First-principles data

ScKP2O7 (space group P2_1/c) / hybrid DFT (HSE06) / theoretical Eg: 7.1 eV
Sr3CoTi2O9 (space group P-3m1) / r²SCAN+U / formation energy per atom: -2.9 eV atom⁻¹
In2Au2Sr (space group P4/nmm) / DFT (r2SCAN) / hyperbolic spectral bandwidth Δ(ħω): 0.00 eV / average interband contribution to Im(ε) in the 800–2500 nm range: 36
Na2H2P2O6·6H2O (space group C2/c) / hybrid DFT (HSE06) / theoretical direct band gap: 6.84 eV / theoretical Eg^SOC: 6.83 eV
C7H10S2 (space group Fdd2) / r²SCAN+rVV10 shifted to the HSE06 gap / long-wavelength refractive index: 1.75 / high-frequency dielectric constant ε∞: 3.05 / n at 589 nm: 1.77 / optical birefringence (λ → ∞): 0.058 / birefringence Δn at 589 nm: 0.061 / Abbe no.: 48
Al2GaPtBa (space group I4mm) / DFT (r2SCAN) / DOS at EF: 0.40 per eV per atom
full-Heusler Ru2CrAl (space group Fm-3m) / DFT (r2SCAN) / absorptive part of the interband relative permittivity at 3 eV: 31 / absorptive part of the interband relative permittivity at 5 eV: 7.9
SnAcCsS4 (space group P2_1/m) / r²SCAN+rVV10 / barycentre of the filled part of the Sn 5s band referenced to the valence band edge Ev: -8.10 eV / 5p orbital population per Sn atom (occupied states): 2.0 / 3p orbital population per S atom (occupied states): 4.7 / barycentre of the filled part of the S 3p band referenced to the valence band edge Ev: -1.62 eV
Pd9Y2Sb (space group P4/mmm) / DFT (r2SCAN) / Fermi-level density of states g(EF) in the presence of SOC: 0.17 per eV per atom
C8H12Cl2N6O4 (space group C2/c) / r²SCAN+rVV10 / mean atomic volume: 9 Å³ per atom
SnAl5Sr5 (space group P-6m2) / DFT (r2SCAN) / absorptive part of the interband relative permittivity at 3 eV: 12 / absorptive part of the interband relative permittivity at 5 eV: 4.7
PuAgSr2O6 (space group C2/m) / r²SCAN+U / magnitude of the Pu spin magnetic moment with spin-orbit coupling: 1.22 μ_B
Be3K2SiAs4 (space group C222) / DFT (r2SCAN) / Vzz at the K nucleus: -0.99 ×10²¹ V/m² / quadrupole asymmetry parameter for potassium: 0.05 / K quadrupolar coupling constant CQ (absolute value): 1.45 MHz / frequency of the uppermost K NQR line: 0.725 MHz / Vzz at the Si nucleus: -0.56 ×10²¹ V/m² / quadrupole asymmetry parameter for silicon: 0.00
Re2Sm3O9 (space group P-1) / DFT (r2SCAN) / elastic modulus c44: 72.0 GPa / elastic modulus c55: 76.0 GPa / elastic modulus c66: 65.5 GPa / elastic modulus c14: -2.7 GPa / elastic modulus c15: -3.4 GPa / elastic modulus c16: 17.8 GPa
BiMn4Sb3 (space group Pmm2) / DFT (r2SCAN) / 5s orbital population per Sb atom (occupied states): 1.8 / mean energy of the filled antimony 5s states measured from the Fermi level: -9.69 eV / 5p orbital population per Sb atom (occupied states): 3.9 / mean energy of the filled antimony 5p states measured from the Fermi level: -3.18 eV
SnZnMg5 (space group P4/mmm), 119Sn Mössbauer spectrum / DFT (r2SCAN) / Sn Mössbauer isomer shift with respect to CaSnO3 or SnO2: 1.94 mm/s / quadrupole splitting (QS) at the Sn site: 0.27 mm/s / Vzz at the Sn nucleus: -3.29 ×10²¹ V/m² / quadrupole asymmetry parameter for tin: 0.00
Sn4AgPd3Sr2 (space group P-4m2) / DFT (r2SCAN) / product of resistivity and electron mean free path along the least favourable axis: 31.6 ×10⁻¹⁶ Ω m²
Pt3Pd2Sb2 (space group C2/m) / DFT (r2SCAN) / minimum platinum–antimony bond distance d_min: 2.66 Å / minimum palladium–antimony bond distance d_min: 2.68 Å / shortest Pt–Pt distance: 2.68 Å
MnNi2Al5 (space group I4/mmm) / DFT (r2SCAN) / mean atomic volume: 13 Å³ per atom
MgBaS2 (space group Pnma) / r²SCAN+rVV10 / incompressibility: 47 GPa
Li2SbBS4 (space group Pmn21) / DFT (r2SCAN) / a-axis hole effective mass: 0.12 m_0 / hole effective mass along [010]: 2.2 m_0 / hole effective mass along c: 10 m_0
Rh2NdGe2 (space group I4/mmm) / DFT (r2SCAN) / real part of the dielectric function at 633 nm: -0.45 / imaginary dielectric function ε2(633 nm): 16
Ga4RhMg (space group Pmma) / DFT (r2SCAN) / Drude plasma energy ħΩ_p: 4.38 eV / Fermi-surface rms average of vF: 7.56 ×10⁵ m/s / product of electrical resistivity ρ and carrier mean free path λ: 21.2 ×10⁻¹⁶ Ω m² / lowest free-carrier plasma energy: 3.71 eV / largest intraband plasma frequency: 5.16 eV / best-axis ρλ: 15.6 ×10⁻¹⁶ Ω m²
Ag2La4N (space group I4/mmm) / DFT (r2SCAN) / wavelength of the reflectance dip: 740 nm / R at the reflectance dip: 52 %
PtCuLa2O6 (space group P2_1/c) / DFT (r2SCAN) / electron effective mass at 14° from the normal to the ab plane: 2.1 m_0 / me* along b: 2.5 m_0 / effective electron mass at 14° to the a direction: 3.5 m_0
SnRhTe4 (space group C2/m) / r²SCAN+rVV10 / Fermi-level density of states g(EF) in the presence of SOC: 0.40 per eV per atom
Rb5SiO5H (space group C2/m) / DFT (r2SCAN) / density of states effective mass for electrons: 0.47 m_0 / NC (300 K): 8.1e+18 cm^-3 / CB1–CB2 separation: 0.91 eV / mh*: 17 m_0 / m*_DOS,h: 16 m_0 / effective valence band density of states (300 K): 1.6e+21 cm^-3
Pd9Pt2Au (space group P4/mmm) / DFT (r2SCAN) / 4d orbital population per Pd atom (occupied states): 9.3 / mean energy of the filled palladium 4d states measured from the Fermi level: -2.53 eV / 5d orbital population per Pt atom (occupied states): 8.9 / mean energy of the filled platinum 5d states measured from the Fermi level: -2.96 eV / 5d orbital population per Au atom (occupied states): 9.7 / mean energy of the filled gold 5d states measured from the Fermi level: -4.06 eV
LuFrO2 (space group P6_3/mmc) / DFT (r2SCAN) / in-plane (ab) electron effective mass: 0.32 m_0 / c-axis electron effective mass: 0.81 m_0
La4PtTe3 (space group Cmmm) / r²SCAN+rVV10 / bare Drude plasma energy: 2.31 eV / smallest principal Drude plasma energy ħω_p: 1.54 eV / position of the lowest plasmon resonance: 13.47 eV / solar absorptance αs (opaque): 63 % / visible light transmittance of a 10 nm film: 68 % / hyperbolic spectral bandwidth Δ(ħω): 0.00 eV
TiCs2SeS2 (space group Cmcm) / hybrid DFT (HSE06) / theoretical direct band gap: 2.18 eV / theoretical Eg^SOC: 2.18 eV
Bi2Ca4O (space group P2_1/m) / r²SCAN+rVV10 / ΔE_hull: 96 meV/atom / cohesive energy Ec: 4.06 eV atom⁻¹ / crystallographic density Dx: 4.92 g/cm^3 / DFT+SOC formation energy: -1.643 eV atom⁻¹